compound, case, theory, remark, initial-state Ga 1s core-level binding energy shift relative to the Ga average in the defect-free film [eV], "Ga 1s binding energy shift in the initial-state approximation, relative to the same atom without the defect [eV]"
amorphous Ga-Zn-O with Ga:Zn = 1:1, "Ga atom (neighbours O at 1.82, 1.85 and 1.94 Å; H at 1.63 Å; nearest metal Ga at 2.92 Å; 1.63 Å from the defect) at an O vacancy holding two H (charge 0; as two H on metals; the missing O was bonded to 2 Ga and 1 Zn; nearest metals Ga at 1.8 Å, Zn at 2.0 Å, Zn at 3.0 Å, Zn at 3.1 Å and Ga at 3.2 Å)", r2SCAN, not checked against measurements; a learned potential made the glass; includes a lasting rearrangement of the glass; with the core hole its sign may differ, 0.28, 0.13
amorphous In-Ga oxide (In:Ga = 1:2), "Ga atom (bonded to 5 O; 2.69 Å from the defect) at interstitial H (charge +1; as a hydroxyl; nearest metals Ga at 2.5 Å, Ga at 2.7 Å, Ga at 2.7 Å, In at 2.7 Å and Ga at 3.3 Å)", r2SCAN, "not checked against measurements; a learned potential made the glass; without the cell's charged background, about 0.2 eV higher per unit of positive charge; with the core hole its sign may differ", -0.05, 0.18
amorphous In-Ga-O with In:Ga = 1:5, "Ga atom (bonded to 4 O; 2.60 Å from the defect) at interstitial H (charge +1; as a hydroxyl; nearest metals Ga at 2.5 Å, Ga at 2.6 Å, In at 2.8 Å, Ga at 2.8 Å and In at 2.9 Å)", r2SCAN, "not checked against measurements; a learned potential made the glass; without the cell's charged background, about 0.2 eV higher per unit of positive charge; with the core hole its sign may differ", 0.11, 0.11
amorphous Ga2O3, "Ga atom (bonded to 4 O; to 5 O without the defect; 2.06 Å from the defect) at an O vacancy (charge 0; the missing O was bonded to 4 Ga; nearest metals Ga at 2.0 Å, Ga at 2.1 Å, Ga at 2.3 Å, Ga at 2.3 Å and Ga at 3.1 Å)", r2SCAN, not checked against measurements; a learned potential made the glass; with the core hole its sign may differ, 0.08, 0.47
amorphous In-Ga-Zn oxide (In:Ga:Zn = 1:2:1), "Ga atom (with a share of the trapped electrons; neighbours O at 1.87, 1.90 and 1.98 Å; nearest metal In at 2.66 Å; 1.6 Å from the defect) at an O vacancy (charge 0; the missing O was bonded to 1 In and 2 Ga; nearest metals Ga at 1.6 Å, In at 1.9 Å, Ga at 2.4 Å, Zn at 2.8 Å and In at 3.6 Å)", r2SCAN, not checked against measurements; a learned potential made the glass; with the core hole its sign may differ, 0.18, -0.04